DFT results

We ran PBEsol on TiNbMoZn [P4mm] and found that its elastic Debye temperature θ_D is 338.7 K.
When Ba₂AgCuS₄ [P4/mmm, no. 123] is calculated with PBEsol, the elastic Debye temperature θ_D is 272.1 K.
We ran AM05 on Cu₂ZnCl₄ [P4̄2m, no. 111] and found that its elastic Debye temperature θ_D is 202.1 K.
We ran r2SCAN on anti-Ruddlesden-Popper Sr₄Sb₂O [I4/mmm, no. 139] and found that its elastic Debye temperature θ_D is 269.3 K.
We ran PBEsol on Mg₂LaZnP₃ [P6₃/mmc, no. 194] and found that its elastic Debye temperature θ_D is 366.2 K.
We ran PBEsol on Rb₂NaInI₄ [P2/m, no. 10] and found that its elastic Debye temperature θ_D is 117.9 K.
When LaZnPN [R3m, no. 160] is calculated with PBEsol, the elastic Debye temperature θ_D is 280.5 K.
When Pd6In3Ti2Ga [Cmmm] is calculated with PBEsol, the elastic Debye temperature θ_D is 280.8 K.
When Be₂CuGaSe₄ [I4̄2m, no. 121] is calculated with PBEsol+D3(BJ), the elastic Debye temperature θ_D is 346.6 K.
When Li2MgCdSb2 [P-4m2] is calculated with PBEsol, the elastic Debye temperature θ_D is 270.1 K.
When MgCdZn₂O₄ [I4̄2m, no. 121] is calculated with PBEsol, the elastic Debye temperature θ_D is 357.9 K.
We ran PBEsol on D022 TaPt₃ and found that its elastic Debye temperature θ_D is 330.8 K.
When MgAg₂GeSe₄ [I4̄, no. 82] is calculated with PBEsol, the elastic Debye temperature θ_D is 191.9 K.
We ran r2SCAN on Na₂MoO₂Te₂ [C2/c, no. 15] and found that its elastic Debye temperature θ_D is 141.4 K.
When MgCd₂ZnTe₄ [Pmm2, no. 25] is calculated with HSE12, the elastic Debye temperature θ_D is 185.6 K.
When Ta₃ZrC₄ [Pmmm, no. 47] is calculated with PBEsol, the elastic Debye temperature θ_D is 617.9 K.